Computed values

formula  space group  case  theory  magnetic moment [μB per atom]  experiment
La2CoCuSb4  P-4m2  -  GGA-PBEsol  0.10  -
hcp Ni  -  ε_biax = +3% in the (0001) plane, all other strains zero  GGA-PBEsol  0.65  unstrained Ni (Fm-3m): saturation moment per atom 0.6 μB (bulk value)
CoGe  Pm-3m  -  r²SCAN  0.46  -
L21 FeCo2In  -  -  GGA-PBE  1.29  -